Simulation summary

With Boltzmann equation in r2SCAN, with Y's mass set to 45, we obtain for YSc₃O₆ (#206) (temperature: 300, mass of: Y, mass: 45.0) a share of the lattice thermal conductivity that is tunnelling between modes at 300 K by the Boltzmann equation in r2SCAN, with one element's mass changed of 12.00 %, a share of the heat-carrying phonons' scattering that is by four-phonon collisions at 300 K by the Boltzmann equation in r2SCAN, with one element's mass changed of 3.0 %, a free path beyond which half of the heat is carried at 300 K by the Boltzmann equation in r2SCAN, with one element's mass changed of 56.7 nm, a lattice thermal conductivity along a at 300 K by the Boltzmann equation in r2SCAN, with one element's mass changed of 9.80 W/(m K), a lattice thermal conductivity along b at 300 K by the Boltzmann equation in r2SCAN, with one element's mass changed of 9.80 W/(m K) and a lattice thermal conductivity along c at 300 K by the Boltzmann equation in r2SCAN, with one element's mass changed of 9.80 W/(m K).
Calculations on BeGa₂GeP₄ (#121) (temperature: 300, mass of: Be, mass: 65.4) with Boltzmann equation in r2SCAN+rVV10, with Be's mass set to 65.4 yield a share of the lattice thermal conductivity that is tunnelling between modes at 300 K by the Boltzmann equation in r2SCAN, with one element's mass changed of 0.44 %, a share of the heat-carrying phonons' scattering that is by four-phonon collisions at 300 K by the Boltzmann equation in r2SCAN, with one element's mass changed of 8.5 %, a free path beyond which half of the heat is carried at 300 K by the Boltzmann equation in r2SCAN, with one element's mass changed of 415.8 nm, a lattice thermal conductivity along a at 300 K by the Boltzmann equation in r2SCAN, with one element's mass changed of 64.51 W/(m K), a lattice thermal conductivity along b at 300 K by the Boltzmann equation in r2SCAN, with one element's mass changed of 64.51 W/(m K) and a lattice thermal conductivity along c at 300 K by the Boltzmann equation in r2SCAN, with one element's mass changed of 63.66 W/(m K).